DFT results

At the HISS level, (V_N + O) near the interface of polar-oriented GaN with overlying Si₃N₄ (1.4 Å into the amorphous Si3N4 from interface 2, the N face, (000-1), of GaN against Si3N4) (remark: one site in one model; not checked against measurements) shows an energy of reaction for passivation, with the atomic chemical potential fixed by O₂ molecules and E_F at the centre of the GaN band gap (negative if energy is released) of -5.26 eV and a passivation reaction energy (negative if exothermic) from H2O, releasing H2 (Fermi level at mid-gap of GaN) of -2.50 eV.